| formula | space group | case | method | result |
|---|---|---|---|---|
| Cs2Sb2TeS3 | P-1 | - | r²SCAN+rVV10 | density 4.06 g/cm³; energy above competing phases 37 meV/atom; cohesive energy 3.16 eV/atom |
| YRh3 | P6_3/mmc | (11-24) facet | r2SCAN | surface energy 1.98 J/m² |
| AsSeS | C2 | - | r²SCAN+D4 | energy of formation -0.12 eV per atom |
| Hf4ReMnIr2 | R-3m | (11-23) facet, no spin | r2SCAN | work function 3.96 eV |
| Li5AlSiSe2 | P-3m1 | - | r2SCAN | energy of formation -1.02 eV per atom |
| Hf3TaMo4C8 | P2/m | - | r2SCAN | energy of formation -0.55 eV per atom |
| Cs2KYH6 | Fm-3m | - | PBE0 | volume 22.4 Å³ per atom |
| ZnAs2O4 | P21/c | - | r²SCAN+rVV10 | theoretical band gap 3.95 eV |
| Ta4GaC2 | Cmcm | - | r2SCAN | net moment 0.00 μB per atom |
| Ba5In3HfTa3O18 | C2/m | - | r2SCAN | bulk modulus 164 GPa |
| Na16Hg3Te8 | I4/mmm | (301) facet | r²SCAN+rVV10 | surface energy 0.34 J/m² |
| rhombohedral LaNiO3 | - | neutral O-site vacancy | r2SCAN | change of the net moment by a vacancy 2 μB |